At the PBE level, ZrTiO4 (I-4m2) (+1.5% uniaxial strain along [001]) shows a lowest zone-centre optic mode frequency (negative when imaginary) of -155.9 1/cm.

At the PBEsol level, a 2D sheet of SnO (tin monoxide) (remark: doubtful: it relaxed to a cell whose proportions differ from the given one's by over 8%) shows a lowest zone-centre optic mode frequency (negative when imaginary) of 96.08 1/cm.

According to r2SCAN, K3ClI2 (P-3m1) (+2.4% biaxial strain in the (11-20) plane) has a lowest zone-centre optic mode frequency (negative when imaginary) of 40.19 1/cm, an average high-frequency dielectric constant of 2.572 and a long-wavelength index of refraction (isotropic average) of 1.604.

At the MACE-MPA-0 (machine-learned potential) level, LaRu₃As₂ (No. 191) shows a lowest zone-centre optic mode frequency (negative when imaginary) of 45.11 1/cm.

According to PBEsol, ZnSnSi₂O₇ (No. 5) has a lowest zone-centre optic mode frequency (negative when imaginary) of 41.25 1/cm.

At the PBEsol level, Ag2Al3 (P-3m1) shows a lowest zone-centre optic mode frequency (negative when imaginary) of 69.88 1/cm.

At the PET-OMat-S (machine-learned potential) level, Al₃Ge₂ (No. 127) shows a lowest zone-centre optic mode frequency (negative when imaginary) of 28.33 1/cm.

At the PBE level, ScGa₂AlO₆ (No. 146) shows a lowest zone-centre optic mode frequency (negative when imaginary) of 172.1 1/cm.

According to PET-OMat-S+D3(BJ) (machine-learned potential), Ga8Te2Se3S3 (Cm) has a lowest zone-centre optic mode frequency (negative when imaginary) of 40.93 1/cm.

According to r2SCAN, SiO₂ (silica) (No. 152) (+3.6% biaxial strain in the (0001) plane, other dimensions held) has a lowest zone-centre optic mode frequency (negative when imaginary) of 106.6 1/cm, an average high-frequency dielectric constant of 2.300, a long-wavelength index of refraction (isotropic average) of 1.516 and a double refraction (n_e − n_o) of -0.001. In the lab, unstrained SiO2 (quartz (amethyst), P3121) shows a size of the birefringence of 0.009 (single crystal). In the lab, unstrained SiO2 (quartz, P3121) shows a refractive index of 1.544 (at 589 nm, birefringent). In the lab, unstrained SiO2 (α-quartz, P3121) shows an electronic permittivity of 2.4.

At the MACE-MPA-0 (machine-learned potential) level, Al₃As₂Sb (No. 44) shows a lowest zone-centre optic mode frequency (negative when imaginary) of 79.00 1/cm.

According to GFN1-xTB (tight binding), a 2D sheet of TiSSe (+1% biaxial strain in its plane) has a lowest zone-centre optic mode frequency (negative when imaginary) of 157.5 1/cm.

According to PBE, Ca₂NF (calcium nitride fluoride) (No. 164) has a lowest zone-centre optic mode frequency (negative when imaginary) of -63.04 1/cm and an average high-frequency dielectric constant of 4.512.

According to PBEsol, GaAl₂P₃ (No. 44) (on the lattice of GaAl2As3) has a lowest zone-centre optic mode frequency (negative when imaginary) of 116.9 1/cm.

At the PET-MAD-S 1.6 (machine-learned potential) level, AgInCl₂ (No. 166) shows a lowest zone-centre optic mode frequency (negative when imaginary) of 38.82 1/cm.

At the PBE+D3(BJ) level, WMoS₄ (No. 187) (-1% biaxial strain in the (0001) plane) shows a lowest zone-centre optic mode frequency (negative when imaginary) of 34.57 1/cm and an average high-frequency dielectric constant of 12.09.

At the r2SCAN level, SrAl₂HfO₆ (No. 121) shows a lowest zone-centre optic mode frequency (negative when imaginary) of -236.5 1/cm.

According to PBE, SnGe₂Si₃N₈ (No. 6) (+1.2% biaxial strain in the (010) plane) has a lowest zone-centre optic mode frequency (negative when imaginary) of 91.19 1/cm, an average high-frequency dielectric constant of 5.065 and a long-wavelength index of refraction (isotropic average) of 2.251.

According to PBE, SrSnSe₂ (No. 166) has a lowest zone-centre optic mode frequency (negative when imaginary) of 45.04 1/cm.

At the r2SCAN level, Zr₃Te₂S (No. 155) shows a lowest zone-centre optic mode frequency (negative when imaginary) of 116.9 1/cm.

At the PET-OMat-S (machine-learned potential) level, Pt₂GeSi (No. 4) shows a lowest zone-centre optic mode frequency (negative when imaginary) of 59.68 1/cm.

According to MACE-MPA-0 (machine-learned potential), a sheet of ZrSnS4 (-1% uniaxial strain in its plane, at right angles to a shortest lattice vector) has a lowest zone-centre optic mode frequency (negative when imaginary) of 51.94 1/cm.

At the LDA level, GaAl₃O₆ (No. 146) (+1.5% biaxial strain in the (0001) plane, other dimensions held) shows a lowest zone-centre optic mode frequency (negative when imaginary) of 212.6 1/cm.

According to PET-OMAD-S (machine-learned potential), ZrPtPd₂Ge₂ (No. 10) has a lowest zone-centre optic mode frequency (negative when imaginary) of 20.70 1/cm.